- amorphous Ti36Al54O10, melt-quenched: DFT-PBEsol (remark: a learned potential made the glass) density of states at the Fermi level 0.62 states/(eV atom)
- Al (aluminum) in #225, randomly placed Ge atoms on Al sites, 25.0 per 100 lattice sites: r²SCAN on PBEsol geometries density of states at the Fermi level 0.39 states/(eV atom)
- TaC (tantalum carbide) in #225, free-standing 0.64 nm thick (111) film, 5 atomic layers, both faces Ta-terminated: PBEsol + non-self-consistent spin-orbit coupling on rescaled r²SCAN geometries density of states at the Fermi level 0.706 states/(eV atom)
- Os$_2$Al$_3$ in #139, free-standing 3.09 nm thick (101) film, 51 atomic layers, both faces Al-terminated and cut 0.59 Å above the next Al layer: PBEsol + non-self-consistent spin-orbit coupling on rescaled r²SCAN geometries (remark: functionals differ widely on its moments; run without spin, though it may be magnetic) density of states at the Fermi level 0.397 states/(eV atom)
- TiSi2 in Fddd, free-standing 0.87 nm thick (111) film, with a the shortest axis and c the longest, 14 atomic layers, both faces Si-terminated and cut 0.28 Å above the next Si layer, with 4.4 Cl atoms/nm² adsorbed in an ordered layer on the top face: DFT-r2SCAN density of states at the Fermi level (per atom of the conductor) 0.420 states/(eV atom)
- NiAl (nickel monoaluminide) in #221, randomly placed Ag atoms on Al sites, 2.8 per 100 lattice sites, or 6% of the Al sites: DFT-PBEsol density of states at the Fermi level 0.43 states/(eV atom)